PtAgBi2 [P-3m1], Mg at the Bi position, 1 in every 18 substituted / DFT-PBEsol / N(E) within ~0.4 eV of EF: 0.374 states/eV per atom